Formula  Space group  System  Theory  Result
intermetallic TiAuAl2  P4/mmm, No. 123  -  HSE06  elastic tensor component C13 88.71 GPa; elastic tensor component C33 211.6 GPa; elastic tensor component C44 78.78 GPa; Voigt-Reuss-Hill Poisson ratio ν_VRH 0.272; longitudinal sound speed in the polycrystalline material 5.436 km/s; shear sound speed (polycrystalline) 3.043 km/s
NiSnGe (nickel tin germanide)  F-43m, No. 216  -  PBEsol  compression modulus 107 GPa
CrC4 (chromium carbide)  Pnnm, No. 58  on the lattice of CrB4  optB88-vdW  average DOS within approximately ±0.4 eV of the Fermi level 0.406 states/eV per atom
YPt6Sb  P4/mmm  -  MACE-MPA-0 (machine-learned potential)  shear modulus (VRH average) 47.35 GPa; Young's modulus (Voigt–Reuss–Hill average) 131.5 GPa; elastic tensor component C11 268.9 GPa; elastic tensor component C12 154.1 GPa; elastic tensor component C13 169.6 GPa; elastic tensor component C33 250.7 GPa